* ordered Cd₀.₂₅Zn₀.₇₅S (P4̄3m), at a temperature of 600 K: r²SCAN cubic anharmonic force as a percentage of the harmonic force at classical thermal displacements 29, 100 × τ_4ph⁻¹/τ_total⁻¹ for heat-carrying modes 31, percentage of κ_lat carried by phonon coherences 3
* ZnWO₄ (C2/c): r²SCAN+rVV10 vibrational Helmholtz free energy at 50 K 71 meV per atom, vibrational Helmholtz free energy at 100 K 69 meV per atom, vibrational Helmholtz free energy at 200 K 59 meV per atom, vibrational Helmholtz free energy at 298 K 42 meV per atom, vibrational Helmholtz free energy at 600 K -46 meV per atom, vibrational Helmholtz free energy at 1000 K -218 meV per atom